Calculated properties

Sr3VSi2O8 [P-3m1], neutral Va_Si center, 42-atom cell / BEEF-vdW / total spin moment m_s of the cell 4.999 μB / largest single-site spin moment (m_max) 1.532 μB
Ba3GeO5 [P-43m] / DD-r²SCANH / computed largest energy gap near the Fermi level 5.097 eV / computed ε(lowest unoccupied) − ε(highest occupied) 5.097 eV
La3AlO6 [Cmc21], P substituting for O (site 3 of 4), 1 in 24 / PBEsol / total spin moment m_s of the cell 1 μB / largest single-site spin moment (m_max) 0.370 μB
Ir4Rh [R-3m] / PBEsol / near-Fermi-level density of states (DOS, window half-width ≈ 0.2 eV) 0.980 states/eV per atom
MoCrC [P3m1], neutral Cr_i center, 27-atom cell / HSEsol / near-Fermi-level density of states (DOS, window half-width ≈ 0.4 eV) 0.520 states/eV per atom
NbCoAl5 [P4/mmm], Ir substituting for Co, 1 in 4 / r²SCAN / substitutional energy -1.1 eV
CdZn7Te8 [P3m1], Al_Zn center (site 5 of 7), 1 in 21 / HSE06 (remark: doubtful: it includes the strain energy of another functional's geometry) / substitutional energy 1.6 eV
SrMnSn [P4/nmm], neutral Vac_Sr center, 24-atom cell, from the pure elements / SevenNet-l3i5 (machine-learned potential) / energy of formation 1.7 eV
Sr2RuCo3Ge4 [C222], Pb substituting for Ge (next to 4 Co), 1 in 12 / PET-MAD-S 1.6 (machine-learned potential) / substitutional energy 1.3 eV
Ag2SnTiS4 [Pmn2_1], Li_Sn center, 1 in 4 / HSE06 (remark: doubtful) / computed largest energy gap near the Fermi level 1.235 eV / total spin moment m_s of the cell 0.000 μB / largest single-site spin moment (m_max) 0.000 μB
RbSrCl3 [Pnma], (100) surface, 7.9 Å film / r²SCAN / mean nearest-neighbour distance 2.886 Å / slab thickness between the outermost nuclei 6.643 Å / shortest nearest-neighbor distance 2.758 Å
Au7AgIn2Sb2 [I4/mmm] / PBEsol / near-Fermi-level density of states (DOS, window half-width ≈ 0.4 eV) 0.388 states/eV per atom
Ca3Mg2Cu2P4 [P-3m1], neutral Vac_Cu center, 33-atom cell / PBEsol (remark: doubtful) / total spin moment m_s of the cell 0.224 μB / largest single-site spin moment (m_max) 0.025 μB
SrLaIr2Ga2(11-20) slab [P-3m1], 8.6 Å film / r²SCAN / near-Fermi-level density of states (DOS, window half-width ≈ 0.2 eV) 0.569 states/eV per atom
Mn2RuSn [F-43m], (110) surface, 8.6 Å film / PET-OMat-S (machine-learned potential) / surface energy γ 1.4 J m⁻²
nickel aluminate spinel, As_Al center, 6.25% As / r²SCAN+rVV10 / near-Fermi-level density of states (DOS, window half-width ≈ 0.4 eV) 0.012 states/eV per atom / total spin moment m_s of the cell 16 μB / largest single-site spin moment (m_max) 1.667 μB